Computed values

When an N atom (bonded to 2 C and Si, and to Ga of the surface) of intact adsorbed SiMe2(NMe2)2 on GaAs(110) (clean surface) (at a coverage of 0.74/nm²) is calculated with r2SCAN ΔSCF on r2SCAN+rVV10 geometries (remark: its lab check passed, but had no case like this), the N 1s binding energy (referenced to the vacuum level of the adsorbate-free surface, calibrated to one measured line) is 404.35 eV.
We ran optB86b-vdW on r2SCAN geometries on Zr migration by the vacancy mechanism in RhAl in Pm-3m (on Rh's site, paired with a vacancy of Rh) (remark: not checked against measurements; an upper bound; activation energies built on it missed their lab check) and found that its migration energy for three-dimensional diffusion is 3.56 eV and its highest saddle-point energy for solute jumps, relative to the most stable solute–vacancy pair is 2.00 eV.
We ran r2SCAN ΔSCF on r2SCAN+rVV10 geometries on an O atom (in C4FeO4; bonded to C; 2.7 Å above the adsorbate-free surface's top heavy atom; one of 2 alike) of the adsorbed product of the step Fe(CO)5 → Fe(CO)4* + CO on α-Al$_{2}$O$_{3}$ (0001) (hydroxylated, bridging OH: 15.3 nm⁻²) (at a coverage of 0.73/nm²) (remark: not checked against measurements; the product may have lower forms; less sure, as electrons probably drifted into a level that the hole pulls down) and found that its O 1s CLS relative to gas-phase Fe(CO)$_{5}$ (O bonded to C, averaged over 5 atoms) is -2.13 eV and its final-state relaxation contribution to the O 1s core-level binding-energy shift vs. gaseous Fe(CO)$_{5}$ (O bonded to C, mean over 5 such atoms) is -0.93 eV.
We ran HSE06-D3(BJ)//r2SCAN+rVV10 on the ligand transfer F* + Zn(acac)2 → acac* + ZnF(acac), which hands acac to the added Al atom (originally bonded to 5 F) on α-AlF$_{3}$(01$\bar{1}$2) + 1 AlF$_{3}$ (1.92 nm² supercell) (remark: not checked against measurements; the product has a lower form) and found that its energy of the separated products relative to the most strongly bound state found is 2.91 eV.
We ran r2SCAN+rVV10 on the reaction Si-O + HBr → Si-Br + H-O of one molecule with one Si-O bond in normal-density amorphous SiO$_{2}$ generated by bond switching (product of attack on a representative 1.61 Å Si–O bond, attacked Si initially coordinated by 4 O, leaving O by 2 Si at 146° to that bond) (remark: the glass is a bond-switching model; the attacked bond doesn't fully break) and found that its r(Si_attacked–O_leaving) is 2.09 Å, its d(Si–Br) between the attacked atom and the Br from the molecule is 2.24 Å, its distance d(Br–H) between the molecule's Br and the H being transferred is 3.63 Å and its distance between the leaving O and the transferred H is 0.97 Å.
We ran DFT-r2SCAN on diffusion of O along the Σ9 (221)[1$\bar{1}$0] symmetric tilt grain boundary of fcc Ag (remark: this method missed its lab check) and found that its relative energy of substitutional O, referenced to the most stable O state there is 0.39 eV and its energy penalty for interstitial occupancy by O relative to its most stable state there is 0.00 eV.
When the band of the wag of CH2 bonded to C and N (mixed with the umbrella of CH3 bonded to C; 2 modes per cell) at the reacting site before the step N-Hf(NH2)(NEtMe)2* + NH3 → N-Hf(NH2)2(NEtMe)* + HNEtMe (earlier: Hf(NEtMe)4 binds at N-H and loses NEtMe as HNEtMe, then NH3 replaces the grafted group's NEtMe with NH2, releasing HNEtMe) on β-Si3N4(0001) with 6.0 NH2 and 6.0 NH per nm² (1.5 nm² cell) is calculated with r2SCAN+rVV10 (remark: not checked against measurements), the IR intensity per cell from the dynamic dipole normal to the surface is 1.4 km/mol.
We ran r2SCAN ΔSCF on r2SCAN+rVV10 geometries on an N atom (bonded to 2 C and Ta; one of 3 alike) of intact adsorbed Ta(NMe2)5 on adsorbate-free cubic-phase TaN(100) with structural distortion (at a coverage of 0.65/nm²) (remark: its lab check passed, but had no case like this; the thin slab distorts; the surface is metastable, as it has a lower form; partly dissociated, with a bond stretched by over 18%; the slab is probably too thin, so it may be 0.4 eV off; the hole is probably overscreened in this small cell; a charge-transfer final state, so the main line may lie higher) and found that its N 1s core-level binding energy (CLBE, Fermi-level reference, aligned to one measured peak) is 398.70 eV, its N 1s core-level shift with respect to the substrate line is 0.28 eV and its final-state contribution to the N 1s core-level shift relative to the substrate peak is 1.32 eV.
We ran rev-vdW-DF2 on AlH2I adsorbed on Al-terminated D023-ZrAl3(110) (remark: this method missed its lab check on binding energies) and found that its free energy of adsorption with harmonic vibrational contributions at 200 °C and 10 Pa is -0.97 eV, its free energy of adsorption with harmonic vibrational contributions at 300 °C and 10 Pa is -0.70 eV and its free energy of adsorption with harmonic vibrational contributions at 400 °C and 10 Pa is -0.43 eV.
We ran DFT (LDA) on an α-In2Se3-type monolayer of AlGaTe3 (Te-Al-Te-Ga-Te from the bottom) (the polar form is the one with its fourfold metal below, in a form with one fourfold metal, as in the reversed form, but sheared, on its own relaxed lattice) (remark: not checked against measurements; rough, as the gap is nearly or fully closed; the gap closes away from the polar form, so it's sensitive to the k-mesh; the polar form is unstable) and found that its relative energy (polar phase set to zero) is -257.09 meV per 5-atom cell.
We ran ωB97M-V//ωB97X-D3(BJ) on gaseous Y(NEtMe)(OH) (name: (ethylmethylamido)(hydroxo)yttrium) (remark: not checked against measurements) and found that its electron affinity (adiabatic) is 0.74 eV.
When an In atom (bonded to 5 O and 1 H; to 6 O without the defect; 1.94 Å from the defect) at an O vacancy holding two H (charge +2; as one H on metal and a hydroxyl; the missing O was bonded to 4 In; nearest metals In at 1.9 Å, In at 2.0 Å, In at 2.4 Å, In at 2.6 Å and In at 3.3 Å) in In-Zn-O in the amorphous phase (In:Zn at. ratio 2:1) is calculated with LAK on r2SCAN geometries (remark: such values missed their lab check, which had only other elements; a learned potential made the glass; includes a lasting rearrangement of the glass), the nuclear quadrupole interaction constant C_Q(¹¹⁵In) is -210 MHz.
We ran r2SCAN on HSE06 geometries on the (Al$_{Si}$–B$_{Si}$) defect complex in sinoite (Si$_{2}$N$_{2}$O) (charge +1, spin 3/2, about C1 symmetry, nucleus: N with 1 B at 1.59 Å, 1 Si at 1.78 Å and 1 Al at 1.89 Å, with the most spin) (remark: in a test radical the isotropic part was over 25% off the all-electron value) and found that its ¹⁴N Fermi contact hyperfine constant is 16.7 MHz and its ¹⁴N dipolar HFCC A$_{dip}$ (A∥ = A$_{iso}$ + 2A_dip) is 12.5 MHz.
When θ-CuAl$_{2}$ with Ge substituted on Al sites at the (101)[010] symmetric tilt grain boundary (solute coverage of one atom per 0.92 nm²) is calculated with DFT-r2SCAN (remark: not checked against measurements; a lower structure of the clean boundary exists), the free-surface minus interface segregation energy per solute atom (Rice-Wang, negative = embrittling), with the most stable site on either fracture surface is -0.60 eV, the change in work of separation per unit area (solute at its most stable site on either fracture surface) is -0.10 J m⁻² and the ΔE$_{seg}$,surf vs substitutional site in bulk CuAl$_{2}$, most stable site on either fracture surface, negative if bound is -0.65 eV.
When Sr on Zr's site next to Ta on Zr's site in monoclinic ZrO2 in P21/c (charge 0, spin 1/2, about C1 symmetry, nucleus: Zr with 7 O at 2.04 to 2.24 Å, 3.13 Å from the atom with the most spin) is calculated with DFT-HSE06 (remark: this charge is never the stable one), the e²qQ/h (⁹¹Zr) is -24.0 MHz, the quadrupole asymmetry parameter is 0.23, the site spin magnetisation (Voronoi-cell integration) is -0.005 electrons, the atomic s spin population ρ$_{s}$ (PAW sphere) is -0.001 electrons and the d-orbital spin population in the atom's PAW sphere is -0.003 electrons.
We ran ωB97M-V/SMD//B3LYP-D4 on intermediate, Si-C cleavage in Si(OH)$_{3}$-CH$_{3}$ by OH⁻ (aq), low-k OSG cluster model (1 further explicit water, etchant at 1 mol/L, associative path; at this point: adduct) and found that its Si-C Wiberg bond order (bond to the leaving group) is 0.73, its q$_{IAO}$(central Si) is 1.78 e and its net atomic charge of the leaving C from IAO population analysis is -0.93 e.